Calculated properties

1. pair of neutral B and Cr atoms in vacuum, lowest state found, E(AB) − E(A) − E(B): scalar-relativistic CCSD(T) (remark: not checked against measurements) interaction energy (0.8 Å apart) 53.23 eV, interaction energy (0.9 Å apart) 30.48 eV, interaction energy (1 Å apart) 17.65 eV, interaction energy (1.1 Å apart) 10.33 eV, interaction energy (1.2 Å apart) 5.976 eV, interaction energy (1.3 Å apart) 3.259 eV